DFT results

ordered Mg0.5Cd0.5S [P3m1, #156], +3% uniaxial deformation along [0001] by GLLB-SC → calculated smallest direct gap 3.582 eV
N1 Ta1 V1 [P4/nmm, #129] by PBEsol → lowest optical phonon at the zone centre (negative if imaginary) 109.2 cm⁻¹, resistivity from phonons at 300 K (in the basal plane) 11.59 μΩ cm, resistivity from phonons at 300 K (along c) 38.77 μΩ cm, electron-phonon coupling constant λ 0.378, electrons' mean free path at 300 K 8.524 nm